- Ba-Ti-Ir-In compound BaTiIrIn (No. 216): PET-OMat-S (machine-learned potential) ΔEf 0.27 eV per atom
- Zr-V-Mo compound ZrV4Mo (No. 216): DFT-HSE06 ΔEf 0.01 eV per atom
- gold cadmium tin telluride (Au2CdSnTe4) (No. 121): DFT-HSE06 (remark: doubtful: it includes the strain energy of another functional's geometry) ΔEf -0.25 eV per atom
- Mo2Ru3RhSi2 (I4mm): DFT-PBEsol ΔEf -0.45 eV per atom
- SiGe (No. 24): PET-OMAD-S (machine-learned potential) ΔEf 0.01 eV per atom
- calcium hafnium vanadium antimonide (Ca2HfVSb4) (No. 10): MACE-MPA-0 (machine-learned potential) ΔEf -0.52 eV per atom
- ZrPtS2Se2 (No. 12): DFT (LDA) ΔEf -0.95 eV per atom
- tungsten gallium germanide (W4GaGe) (No. 123): DFT-HSE06 (remark: doubtful: it includes the strain energy of another functional's geometry) ΔEf 0.25 eV per atom
- lanthanum boride (La2B) (No. 166): DFT-HSE06 ΔEf 0.10 eV per atom
- HgCd3SeTe3 (No. 160): SevenNet-0 (machine-learned potential) ΔEf -0.42 eV per atom
- potassium lithium telluride (KLiTe) (No. 62): DFT-PBEsol ΔEf -1.05 eV per atom
- Rh-Cu compound RhCu2 (No. 139): DFT-r2SCAN ΔEf 0.07 eV per atom
- gold aluminum selenide (AuAlSe2) (No. 84): DFT-PBEsol ΔEf -0.49 eV per atom
- Cs2TaNbO6 (Imm2): DFT-r2SCAN ΔEf -2.65 eV per atom
- Ga4S4TeSe (No. 44): PET-OMAD-S (machine-learned potential) ΔEf -0.60 eV per atom
- Ta-Ir compound TaIr (No. 63): rev-vdW-DF2 ΔEf -0.59 eV per atom
- CoB (Cmcm): MACE-MPA-0 (machine-learned potential) ΔEf -0.33 eV per atom
- titanium tungsten indium carbide (TiWInC) (No. 186): DFT-HSE06 ΔEf -0.40 eV per atom
- Pd-Pt-Sn compound Pd2PtSn4 (No. 12): DFT-r2SCAN ΔEf -0.47 eV per atom
- chromium tungsten antimonide (CrW3Sb8) (No. 89): MACE-MPA-0 (machine-learned potential) (remark: not the ground state) ΔEf 0.27 eV per atom
- In4GaAsSb4 (No. 160): DFT-r2SCAN ΔEf -0.25 eV per atom
- La-Ti-Al compound LaTi2Al4 (No. 139): WC ΔEf -0.38 eV per atom
- wurtzite cadmium monoxide, from an initial WZ structure: SevenNet-0 (machine-learned potential) ΔEf -1.03 eV per atom; vs lab value: CdO (cubic, Fm-3m): formation enthalpy -258.4 kJ/mol, or -1.339 eV/atom (298 K)
- hafnium zirconium titanium sulfide (HfZrTiS6) (No. 149): BEEF-vdW ΔEf -1.53 eV per atom